{"formula": "CaTiSeO6", "sg": "P-31m, #162", "xc": "vdW-DF-cx+U", "remark": "doubtful: it includes the strain energy of another functional's geometry", "E − E(P312 ordering) [meV per atom]": 215.6}
{"formula": "CdGeTeO6", "sg": "P-31c, #163", "xc": "B1WC", "remark": "doubtful: it includes the strain energy of another functional's geometry", "E − E(P312 ordering) [meV per atom]": -0.281}
{"formula": "MnPdPtO6", "sg": "P-31m, #162", "xc": "MACE-MPA-0 (machine-learned potential)", "remark": "not the ground state; doubtful: it includes the strain energy of another functional's geometry", "E − E(P312 ordering) [meV per atom]": 12.93}
{"formula": "CsSnBiBr6", "sg": "P-31c, #163", "xc": "PBEsol", "E − E(P312 ordering) [meV per atom]": -0.145, "direction-averaged hole mass m_h (harmonic mean) [m_e]": 5.326}
{"formula": "RuCoPbO6", "sg": "P-31c, #163", "xc": "r²SCAN-L", "remark": "doubtful: it includes the strain energy of another functional's geometry", "E − E(P312 ordering) [meV per atom]": -0.513}
{"formula": "CuPdAu7", "sg": "P-31m, #162", "xc": "TM", "remark": "doubtful: it includes the strain energy of another functional's geometry", "E − E(P312 ordering) [meV per atom]": 7.749}
{"formula": "SnTiPtSe6", "sg": "P-31c, #163", "xc": "PET-OMat-S (machine-learned potential)", "remark": "doubtful: it includes the strain energy of another functional's geometry", "E − E(P312 ordering) [meV per atom]": -4.003}
{"formula": "KNiRhCl6", "sg": "P-31m", "xc": "LDA", "remark": "doubtful: it includes the strain energy of another functional's geometry", "E − E(P312 ordering) [meV per atom]": 66.28}